First-principles data

Q: What does r2SCAN+rVV10 give for the ligand transfer F* + HBr → Br* + HF, which hands Br to a top Si atom (originally bonded to 3 O and 1 F) on amorphous SiO2 (4.1 F nm⁻²) (1.45 nm² supercell) (remark: one patch of a glass that a learned potential made; the surface is metastable, as it has a lower form)?
A: The interatomic Br-Si distance in the activated complex (bond made by the reaction) is 2.57 Å, the interatomic H-F distance in the activated complex (bond made by the reaction) is 1.08 Å, the H-Br separation at the saddle point (bond broken in the reaction) is 1.76 Å, the F-Si separation at the saddle point (bond broken in the reaction) is 1.85 Å and the ω_imag at the TS, lower bound on its absolute value is 259 cm-1.